DFT results

At the r2SCAN+rVV10 level, a free-standing (101) slab of polar orthorhombic (Pca21) HfO₂ with 8 cation layers (polar axis along c, 2 O per surface replaced by 2 F each, per 36 Å² cell) (remark: not checked against measurements; it may have no barrier to the lower form; only metastable) shows an effective coordination number in cation layer 7 (counted from the polarization's positive face) of 6.7 and an effective coordination number in cation layer 8 (counted from the polarization's positive face) of 5.3. At the r2SCAN+rVV10 level, a free-standing (112) film of 8 cation layers cut from tetragonal (P42/nmc) Hf0.5Zr0.5O2 (indexed on a 3.6 × 3.6 × 5.2 Å cell, Hf and Zr in alternate planes, at -1.5% biaxial strain, bare) (remark: not checked against measurements) shows an effective coordination number in cation layer 7 (counted from the face with the higher vacuum level) of 6.2 and an effective coordination number in cation layer 8 (counted from the face with the higher vacuum level) of 5.3. At the r2SCAN+rVV10 level, a free-standing (100) film of 8 cation layers cut from tetragonal (P42/nmc) ZrO2 (indexed on a 3.6 × 3.6 × 5.2 Å cell, 1×2 cell, bare) (remark: not checked against measurements; it may have no barrier to the lower form; only metastable) shows an effective coordination number in cation layer 7 (counted from the face with the higher vacuum level) of 6.5 and an effective coordination number in cation layer 8 (counted from the face with the higher vacuum level) of 5.6.